DFT results

We ran HSEsol on LiMgBS₃ [Cc] (remark: without LO-TO splitting) and found that its ω_max(Γ) is 896 cm-1.

We ran r²SCAN+rVV10 on the (10-4) surface of Ge(TeO3)2 [P21/c] and found that its surface energy per unit area is 1.0 J m-2.